Simulation summary

tetragonal BiOBr (space group P4/nmm, tetragonal) | PBE | net magnetic moment μ 0.00 Bohr magnetons per atom
SrP$_2$O$_6$ (space group Fdd2, orthorhombic) | DD-r2SCANH with spin-orbit coupling | DD-r²SCANH direct–fundamental gap difference E$_g$,dir − E$_g$ 0.06 eV
barium germanide Ba$_2$Ge (space group Fm$\bar{3}$m, cubic) | r2SCAN+rVV10 | calculated band-gap energy 0.11 eV
VSeI (space group P2$_1$/m, monoclinic) | r2SCAN+rVV10 | site magnetic moment (max.) 1.86 Bohr magnetons | net magnetization 0.29 T
Sm2Mg7Bi2Sb5 (space group P-3m1) | r2SCAN (remark: 4f moments left out) | net magnetic moment μ 0.00 Bohr magnetons per atom
Cu2BeS2 (space group I-42d) | HSE06 | calculated min. direct gap 0.96 eV | density 4.59 g/cc | E$_{compound}$ − E$_{competing}$ phases 58 meV per atom
UTc$_2$Sn intermetallic (space group P6$_3$/mmc, hexagonal) | PBE | density 11.33 g/cc | E$_{compound}$ − E$_{competing}$ phases -29 meV per atom
cesium potassium palladium hydride CsK$_3$Pd$_2$H$_4$ (space group P4/mmm, tetragonal) | r2SCAN | calculated band-gap energy 1.04 eV
ytterbium nickel aluminum oxide Yb$_6$Ni$_3$Al$_7$O$_{24}$ (space group I$\bar{4}$3d, cubic) | r2SCAN (remark: the magnetic order is undecided) | net magnetic moment μ 0.12 Bohr magnetons per atom
gold scandium chloride Au$_3$ScCl$_6$ (space group C2/m, monoclinic) | r2SCAN+D4 | density 5.79 g/cc | E$_{compound}$ − E$_{competing}$ phases 52 meV per atom
titanium carbide TiC (space group P6$_3$/mmc, hexagonal) | r2SCAN | density 4.64 g/cc | cohesion energy 6.68 eV atom⁻¹ | density of states at the Fermi level 0.24 per eV per atom; vs experiment: TiC (Fm-3m): cohesive energy = 328 kcal/mol; TiC (face centered cubic, Fm-3m): density = 4.92 g/cm³
cesium cobalt oxide Cs$_3$Co$_2$O$_5$ (space group C2/m, monoclinic) | r2SCAN+U | volume 20.8 Å³ per atom
barium cerium europium oxide BaCe$_2$EuO$_6$ (space group R3, rhombohedral) | r2SCAN | density 6.46 g/cc | cohesion energy 6.34 eV atom⁻¹
sodium beryllium nitride NaBeN (space group P6$_3$/mmc, hexagonal) | PBE | net magnetic moment μ 0.00 Bohr magnetons per atom
lithium manganese iodide Li$_2$MnI$_4$ (space group Cmmm, orthorhombic) | r2SCAN+rVV10 | density 4.60 g/cc | E$_{compound}$ − E$_{competing}$ phases 1 meV per atom | cohesion energy 2.92 eV atom⁻¹
potassium sulfide K$_2$S$_2$ (space group P6$_3$/mmc, hexagonal) | HSEsol | calculated min. direct gap 2.64 eV | density 2.02 g/cc | E$_{compound}$ − E$_{competing}$ phases 11 meV per atom; vs experiment: K2S2 (P-62m): density = 1.973 g/cm³
MnFe(PO4)2 (space group Pmc21) | r2SCAN+U | density 3.65 g/cc | E$_{compound}$ − E$_{competing}$ phases 11 meV per atom
potassium iodide KI$_2$ (space group I4/mmm, tetragonal) | r2SCAN+rVV10 | E$_f$ -1.10 eV atom⁻¹
Ac$_2$HAsO$_2$ (space group P3m1, trigonal) | r2SCAN | net magnetic moment μ 0.00 Bohr magnetons per atom
TaSCl$_3$ (space group P$\bar{1}$, triclinic) | r2SCAN+rVV10 | E$_f$ -1.48 eV atom⁻¹
sodium lanthanum sulfide Na$_3$LaS$_3$ (space group Pm$\bar{3}$m, cubic) | r2SCAN+rVV10 | calculated band-gap energy 2.05 eV
CsKSn2F6 (space group Fm-3m) | r2SCAN | bulk modulus K 47 GPa
potassium nickel antimonide KNi$_4$Sb$_2$ (space group R$\bar{3}$m, rhombohedral) | r2SCAN+rVV10 | volume 18.7 Å³ per atom
Bi$_2$O$_2$Se (space group C2/m, monoclinic) | r2SCAN+D4 | density 8.34 g/cc | E$_{compound}$ − E$_{competing}$ phases 98 meV per atom